{"compound": "Mg₃Sc₄Rh", "space_group": "P4/mmm", "system": "(110) face, 11.5 Å film", "method": "PBEsol", "remark": "doubtful", "spin polarisation near the Fermi level [%]": 2.98}